Experimentally, Sn (β, I41/amd) has a bulk modulus of 58.2 GPa (293 K).
Q: What does MACE-MPA-0 (machine-learned potential) give for hexagonal close-packed elemental tin?
A: The compression modulus is 47 GPa.

Task: estimate the DFT (PBEsol) result for CaHfN2 (Imma) (atomic ordering with C2/m symmetry).
Answer: DOS within ~0.4 eV of EF 0.115 states/eV per atom and ΔE relative to the R-3m configuration 154.0 meV per atom

Task: estimate the PET-OMat-S (machine-learned potential) result for Ce2FeGe4 (Amm2).
Answer: heat of formation -0.59 eV/atom

Task: estimate the evGW0@r2SCAN result for Ca3Cu2Cd2P4 (P-3m1).
Answer: computed Eg (direct) 1.370 eV